First-principles data

## MgBeSi<sub>2</sub>P<sub>4</sub> (I-4), Pb substitutional on Si (site 2 of 2), 1 in every 10 substituted
LAK results
remark: doubtful: it includes the strain energy of another functional's geometry
substitution energy: 1.4 eV

## InGa<sub>3</sub>As<sub>2</sub>Sb<sub>2</sub> (C2), Al substitutional on In, 1 in every 4 substituted
MACE-MPA-0 (machine-learned potential) results
substitution energy: -0.3 eV

## Ti<sub>3</sub>Sn (Pm-3m), La substitutional on Ti, 1 in every 24 substituted
DFT (LDA) results
remark: doubtful: it includes the strain energy of another functional's geometry
substitution energy: 1.0 eV

## CdZn<sub>4</sub>S<sub>4</sub>Se (I-4m2), I substitutional on Se, 1 in every 5 substituted
PET-MAD-S 1.6 (machine-learned potential) results
substitution energy: 0.9 eV

## Ca5Ge3H (Fmmm), Bi substituting for Ge (9-fold site), 1 in 12
PET-MAD-S 1.6 (machine-learned potential) results
substitution energy: -0.5 eV

## Sc<sub>2</sub>FeCo<sub>3</sub> (R-3m), Ni substitutional on Fe, 1 in every 4 substituted
BEEF-vdW results
remark: doubtful: it includes the strain energy of another functional's geometry
substitution energy: -0.1 eV

## Ga<sub>4</sub>Al<sub>4</sub>TeSe<sub>7</sub> (P3m1), Hg substitutional on Ga (site 2 of 4), 1 in every 16 substituted
MACE-MPA-0+D3(BJ) (machine-learned potential) results
substitution energy: 1.2 eV

## Ag<sub>3</sub>PS<sub>4</sub> (Pmn2<sub>1</sub>), Ga substitutional on Ag (site 1 of 2), 1 in every 12 substituted
optB86b-vdW results
remark: doubtful: it includes the strain energy of another functional's geometry
substitution energy: 0.1 eV